Q: What does rev-vdW-DF2 give for the band of the O-H stretch of hydrogen-bonded OH bonded to Si (one mode per cell) at the reacting site after the step O-HfBr3* + H2S → O-HfBr2(SH)* + HBr (earlier: HfBr4 binds at O-H and loses Br as HBr) on α-cristobalite SiO2(101) with a single-silanol density of 4.9 nm⁻² (in-plane cell area of 1.6 nm²) (remark: not checked against measurements; the product may have lower forms)?
A: The infrared intensity per cell for polarization perpendicular to the surface is 220 km/mol.

Task: estimate the rev-vdW-DF2 result for the band of the C-H stretch of CH bonded to two C and Ru (the higher in wavenumber of 2 such; 3 modes per cell) at the reacting site after the step aniline → NHPh* + H* (aniline dissociates at a bond to H) on adsorbate-free Ru(0001) (in-plane cell area of 1.0 nm²) (remark: not checked against measurements; the product may have lower forms).
Answer: infrared intensity per cell for polarization perpendicular to the surface 0.6 km/mol

Q: What does r²SCAN+rVV10 give for the band of the O-H stretch of OH bonded to two Hf (2 modes per cell) at the reacting site before the step O-H* + HfCp2Cl2 → O-Hf(C5H5)2Cl* + HCl on hydroxylated monoclinic HfO2(-111), with 2.3 terminal OH and 2.3 bridging OH per nm² (1.3 nm² cell) (remark: not checked against measurements; other bonds also changed, which the equation doesn't show)?
A: The infrared intensity per cell for polarization perpendicular to the surface is 15 km/mol.

Task: estimate the PBEsol result for the band of the bend of SiH bonded to three Si (4 modes per cell) at the reacting site after the step SiH2Cl2(g) → SiH2Cl* + Cl* (at two bonded surface atoms (bare Si and bare Ge)) on (110)-oriented silicon with hydrogen surface termination outside the reaction site (in-plane cell area of 1.3 nm²) (remark: not checked against measurements; the product may have lower forms; rough, from few k-points).
Answer: IR band intensity per simulation cell (sum over both field directions parallel to the surface) 1100 km/mol